[PET-OMAD-S+D3(BJ) (machine-learned potential)] AlBiTe₃ (space group P2₁/m): lowest zone-center optical phonon frequency (negative if imaginary) = 21.76 cm-1